First-principles data

## TiZrSrBaO₆ (space group Pm)
AM05 results
remark: doubtful: the cell and its end members may not have kept one structure
energy of mixing from BaSrTi2O6 and BaSrZr2O6 in the Amm2 structure: 16.15 meV/atom